DFT results

A neutral germanium vacancy (V_Ge) (site 1 of 11) in ordered Sn0.25Ge0.6875Si0.0625 [P3m1, #156] (simulation box of 48 atoms) was studied in HSE06, where its average DOS within approximately ±0.4 eV of the Fermi level equals 0.131 states/eV per atom.

A hafnium substitutional on tantalum (Hf_Ta) (site 1 of 4) in ordered Ta1.6Nb0.4C [P-1, #2] (site fraction 1/16) was studied in PBEsol, where its ΔE_sub equals 0.00 eV.